Calculated properties

## VCsCl6 (F-43m, no. 216), Ge-for-vanadium substitution (Ge_V), 1 of 4 replaced
r²SCAN results
lattice constant a: 10.18 Å
mean distance from the doped site to its 6 nearest neighbours: 2.297 Å
change in volume per atom: -0.052 %

## W2NbTiN4 (Pmm2, no. 25), neutral missing W atom (VW) (site 2 of 2), supercell size: 32 atoms, reference: pure elements
PET-OMAD-S (machine-learned potential) results
formation energy: -1.60 eV

## Zn2Cd3MgO6 (Cm, no. 8), Hg-for-Cd substitution (HgCd) (site 1 of 3), 1 of 6 replaced
RS-DDH results
calculated widest gap near the Fermi level: 2.003 eV
calculated gap between filled and empty levels: 2.003 eV

## Ga4AuZn3Mg2Sr2 (Cm, no. 8)
r²SCAN results
density of states within about 0.4 eV of the Fermi level: 0.361 states/eV per atom
energy of mixing from SrMgZn2Ga2 and SrMgAu2Ga2 in the P-3m1 structure: 1.789 meV/atom

## AgRuCa2O6 (R3, no. 146), neutral missing Ca atom (VCa) (site 2 of 2), supercell size: 40 atoms, reference: pure elements
r²SCAN results
formation energy: 8.52 eV

## Ti3Ga (Pm-3m)
r2SCAN+SOC results
formation energy: -0.34 eV/atom

## AlFe2Si (Pm-3m, no. 221), neutral missing Fe atom (VFe), supercell size: 32 atoms, reference: pure elements
AM05 results
remark: doubtful: it includes the strain energy of another functional's geometry
formation energy: 1.90 eV

## Mg3CaC4O12 (R32, no. 155), P-for-O substitution (PO) (site 2 of 3), 1 of 24 replaced
r²SCAN results
net spin moment of the cell: 1 μB
largest spin moment on one atom: 0.235 μB

## NbSeO5 (P1, no. 1), neutral missing O atom (VO) (site 5 of 10), 28-atom simulation cell
DD-RSH-CAM results
calculated widest gap near the Fermi level: 5.459 eV
calculated gap between filled and empty levels: 5.459 eV

## Ga3Sr2 (Cmcm, no. 63)
r2SCAN+D3(BJ) results
volume: 27.3 Å³/atom

## ordered Mo0.25W0.75Te2 (Pm, no. 6)
r2SCAN+D3(BJ) results
formation energy: -0.16 eV/atom

## Ge2As2Te5 (P-3m1, no. 164), W-for-As substitution (WAs), 1 of 8 replaced
r2SCAN+rVV10 results
lattice constant a: 4.111 Å
lattice constant c: 16.85 Å
mean distance from the doped site to its 6 nearest neighbours: 2.796 Å
change in volume per atom: -0.259 %

## ordered Cd0.875Hg0.125S0.75Te0.25 (P3m1, no. 156), neutral missing Te atom (VTe) (site 2 of 2), supercell size: 48 atoms, reference: pure elements
PET-MAD-S 1.6 (machine-learned potential) results
formation energy: 1.75 eV

## AlCuNi2 (I-4m2, no. 119)
r²SCAN results
density of states within about 0.2 eV of the Fermi level: 0.488 states/eV per atom
mean Fermi velocity: 5.014 10⁵ m/s

## ordered In0.25Ga0.375Al0.375P (Pm, no. 6), Cd-for-In substitution (CdIn) (site 1 of 2), 1 of 4 replaced
r²SCAN results
calculated widest gap near the Fermi level: 1.542 eV
calculated gap between filled and empty levels: 0.000 eV

## Al2ZnAu8 (P-1, no. 2), (1 0 0) slab, film thickness 9.0 Å
SOGGA results
remark: doubtful: the cells may differ in a second way, such as a distortion that only some of them made, so their differences needn't come from the stated change
work function: 4.68 eV

## BaBr2 (P31m), neutral Ba vacancy (site 2 of 2), 27-atom cell
vdW-DF-C09 results
remark: doubtful: the moment doesn't fit the electron count, so bands are partly filled on this k-mesh
calculated widest gap near the Fermi level: 4.445 eV
calculated gap between filled and empty levels: 0.000 eV

## AuPd3Ca2Si4 (P-4m2, no. 115), neutral missing Ca atom (VCa), 40-atom simulation cell
r2SCAN+SOC results
density of states within about 0.4 eV of the Fermi level: 0.461 states/eV per atom

## VZnO3 (Cmcm, no. 63), (0 1 0) slab, film thickness 20.3 Å
HSE06 results
calculated band gap: 3.26 eV

## NaAg2Cl3 (I4/mmm), (100) surface, 3.9 Å film
PET-OMAD-S+D3(BJ) (machine-learned potential) results
surface energy: 0.52 J/m2

## Rb2SeF4Br2 (I4/mmm, no. 139), neutral missing Br atom (VBr), 36-atom simulation cell
r²SCAN results
net spin moment of the cell: 1 μB
largest spin moment on one atom: 0.274 μB

## Ni2ScSb (P63/mmc, no. 194)
r2SCAN+rVV10 results
density of states within about 0.2 eV of the Fermi level: 0.638 states/eV per atom

## HfZr2S6 (P-31m)
r2SCAN+D3(BJ) results
density: 4.532 g/cm³
mean distance to the nearest neighbour: 2.541 Å
mean distance from Hf to its 6 nearest neighbours: 2.535 Å

## ordered In0.6Al0.4Sb (R3m, no. 160), (11-20) slab, film thickness 9.0 Å
TPSS results
calculated smallest direct gap: 1.206 eV

## Ba2BiSbO6 (C2/m)
r²SCAN results
formation energy: -2.24 eV/atom

## LiC2HO2 (P-1), (010) surface, 14.1 Å film
LDA results
electron affinity: 3.61 eV

## NbSn2S6, Sb substituting for Sn in a sheet, 1 in 8
HSEsol+SOC results
density of states within about 0.4 eV of the Fermi level: 0.162 states/eV per atom

## SnW2S5Te (Cm, no. 8), two-dimensional crystal, layer count 2
r2SCAN+rVV10 results
mean distance to the nearest neighbour: 2.467 Å
height between the outermost atoms: 9.857 Å
mean spacing of the layers: 6.338 Å

## Pt2V3Ta3 (R32, no. 155)
SCAN+rVV10 results
calculated band gap: 0.00 eV

## AlCuPd2 (Pmmm, no. 47)
HSEsol results
volume: 13.3 Å³/atom

## AlCuTi (I4mm, no. 107)
r²SCAN results
lattice constant a: 2.845 Å
lattice constant c: 10.58 Å

## D019 GaFe3 (P63/mmc, no. 194), Cu-for-Fe substitution (CuFe), 1 of 18 replaced
r²SCAN results
substitution energy: 0.20 eV